Simulation summary

formula; space group; case; functional; remark; result
Al1 Cu2 Sc4 Zn1(11-20) slab; R-3m; 4.6 Å thick film; hybrid DFT (HSE06); doubtful: it includes the strain energy of another functional's geometry; surface energy 1.40 J/m2
Ca2 Li1 S6 Y3; C2/m; -; DFT (r2SCAN); -; theoretical band gap 0.00 eV
NbVO5; P21/m; (010) surface, 9.2 Å film; DFT (r2SCAN); -; surface energy 0.79 J/m2
rhombohedral BiFeO3; -; Nb_Bi center, 1 out of 8; DFT (r2SCAN); -; "lattice constant a 5.547 Å; lattice constant c 13.95 Å; mean distance from the doped site to its 6 nearest neighbours 2.041 Å; change in volume per atom -0.507 %"
FeGeO3 clinopyroxene; C2/c; (001) surface, 10.0 Å film; EV93; -; electron affinity 3.82 eV
Co1 Mn1 Ni8 Pt4; P-1; -; hybrid DFT (HSE06); -; theoretical band gap 0.00 eV
TaW3S3Se5; P1; -; MS-B86bl; -; density of states within about 0.4 eV of the Fermi level 0.297 states/eV per atom
YCuMnTe3; Cmcm; sheet, 2 layers; DFT (LDA); -; theoretical band gap 0.00 eV
pyrite-type GeN2(001) slab; Pa-3; 11.7 Å thick film; revTPSS; doubtful: it includes the strain energy of another functional's geometry; surface energy 1.76 J/m2
Ag1 Au2 Pd6; C2/m; V_Au⁰ center, 36-site supercell; N12; -; density of states within about 0.4 eV of the Fermi level 1.293 states/eV per atom
Ni6Au2Sn9Pb3; Pm; -; PET-OMat-S (machine-learned potential); -; "shear modulus (Hill average) 27.50 GPa; Young's modulus (Hill average) 73.42 GPa; highest zone-centre vibration of the computed cell 189.4 cm⁻¹; energy of mixing from Ni3AuSn6 and Ni3AuPb6 in the R-3m structure 11.90 meV/atom; Poisson's ratio (Hill average) 0.335; longitudinal speed of sound in a polycrystal 3.410 km/s"
Ba1 Bi2 Mg2(101) slab; I4/mmm; 13.2 Å thick film; AM05; -; ionization energy 4.02 eV